DFT results

| formula | symmetry | method | result |
|---|---|---|---|
| Gd3BiO4Br4 | Amm2 | r2SCAN+rVV10 | mean atomic volume 20.5 Å³/atom |
| Sc2CoNi | Fm-3m | DFT-r2SCAN | ΔH$_{f}$ -0.39 eV atom⁻¹ |
| hexagonal Zr$_{5}$CBi$_{3}$ | P6$_{3}$/mcm | DFT-r2SCAN | elastic stiffness constant C$_{11}$ 172 GPa; elastic stiffness constant C$_{12}$ 74.7 GPa; elastic stiffness constant C$_{13}$ 63.7 GPa; elastic stiffness constant C$_{33}$ 193 GPa; elastic stiffness constant C$_{44}$ 41.3 GPa |
| Mn2Pd8S | P4/mmm | DFT-r2SCAN | net magnetic moment μ 0.83 μB per atom |